Computed values

At the GGA-PBEsol level, Mn diffusion along the Σ5 (310)[001] symmetric tilt grain boundary in fcc Ir (remark: the same calculation in r2SCAN missed its lab check) shows an energy of the substitutional Mn above the most stable state of Mn there of 0.00 eV and an energy of the Mn interstitial or interstitialcy above the most stable state of Mn there of 0.69 eV.